{"compound": "Cs₂PtHgBr₆", "space_group": "I4/mmm", "system": "(100)-oriented surface, 15.6 Å thick", "method": "DFT (PBEsol)", "electron affinity [eV]": 4.7}